Task: estimate the r²SCAN result for the coincidence interface of Si-terminated NiSi2(111) with O-terminated α-quartz SiO2(0001) (7:4 coincidence cell, rotation angle 19.1°, SiO₂ strained by 2.4% and 2.4%) (remark: this method missed its lab check; an idealized interface; a lower structure may exist; the partner has distorted; the bare oxygen-rich face may have a lower form).
Answer: work of adhesion 4.92 J/m² and work of separation (each face keeping its interfacial atoms) 5.64 J/m²

Task: estimate the TASK on r²SCAN geometries result for Si (Fd-3m) substitutionally doped with 1.5×10²¹ cm⁻³ Pb (3.12 at.%) (periodically doped with neutral impurities, r2SCAN cell parameters from before doping, excluding SOC) (remark: not checked against measurements; other states lie between the host-like edges).
Answer: calculated gap between the doped cell's filled and empty bands (at the sampled k-points) 0.760 eV